Calculated properties

r²SCAN run on amorphous InGaZnO4 (cooled at 270 K/ps), Ga atom (bonded to 4 O; 3.03 Å from the defect) at interstitial H (charge -1; as a hydroxyl; nearest metals Ga at 2.5 Å, Zn at 2.6 Å, Ga at 2.6 Å, In at 2.8 Å and Ga at 3.0 Å) (remark: not checked against measurements; a learned potential made the glass; metals trap two of the electrons, and in HSE06 such forms are almost never as stable as charge +1; includes a lasting rearrangement of the glass; without the cell's charged background, about 0.2 eV higher per unit of positive charge; with the core hole its sign may differ) finished: initial-state Ga 1s core-level shift (CLS) from the mean Ga binding energy in the defect-free film = 0.22 eV, defect-induced initial-state shift in the Ga 1s binding energy of the same atom = 0.31 eV